We ran DFT-PBEsol on B_i (q = 0) in tetragonal Mg2AuIn in P4/mmm (32-site supercell) and found that its DOS within ~0.4 eV of E_F is 0.341 states/eV per atom.
We ran DFT-r2SCAN on a (11-20)-oriented surface of rhombohedral Y2PdSe in R-3m (5.9 Å slab) and found that its E_vac − E_F is 3.05 eV.
When Cu_Ti (15-fold site) in hexagonal Ti5Ge3 in P6_3/mcm (substituted fraction x = 1/20) is calculated with DFT-r2SCAN, the DOS within ~0.4 eV of E_F is 0.654 states/eV per atom.
We ran BEEF-vdW on v_N (q = 0) (next to 6 Nb) in orthorhombic Nb5WC2N4 in Imm2 (24-site supercell) and found that its DOS within ~0.4 eV of E_F is 0.304 states/eV per atom.
When the (001) surface of CdS in P42/mnm (10.4 Å film) is calculated with optB88-vdW, the VBM depth below vacuum is 6.00 eV. As measured, CdS (P63mc) has an ionisation energy of 7.21 eV.
We ran r2SCAN-L on Au_Cu in cubic MgYCu4 in F-43m (substituted fraction x = 1/16) and found that its DOS within ~0.4 eV of E_F is 0.451 states/eV per atom.
When v_P (q = 0) (site 2 of 2) in triclinic Al7P4As3 in P1 (28-site supercell) is calculated with SCAN+rVV10, the cell spin magnetic moment is 1 μ_B and the maximum site-projected spin moment is 0.048 μ_B.
When a (010)-oriented surface of orthorhombic ordered Sc0.6Ga0.4N in Immm (8.9 Å slab) is calculated with DFT-r2SCAN, the electron affinity (EA) is 2.93 eV.
When a neutral Ti vacancy (site 1 of 2) in Ti2Mn2Rh2GaAl in P-4m2 (32-atom cell, from the pure elements) is calculated with DFT-r2SCAN (remark: doubtful: the cells may be in different spin or electronic states, so their differences needn't come from the stated change), the E_form is -0.36 eV.
We ran MS2 on orthorhombic MgTa2Se2S2 in Pnnm (remark: doubtful: it includes the strain energy of another functional's geometry) and found that its mixing enthalpy with respect to Pnnm MgTa2S4 and Pnnm MgTa2Se4 is 8.297 meV/atom.
We ran MS-PBEl on a (001)-oriented surface of orthorhombic LaPtAl in Pnma (11.7 Å slab) (remark: doubtful: it includes the strain energy of another functional's geometry) and found that its surface energy γ is 1.25 J/m^2.
When Bi_Ge (site 4 of 9) in monoclinic SnGe9Si2 in Cm (substituted fraction x = 1/27) is calculated with AM05, the calculated energy gap between occupied and unoccupied states is 0.000 eV.